First-principles data

zirconium silicate (ZrSiO4) (P-6m2) | HSE06 | calculated smallest direct gap: 6.356 eV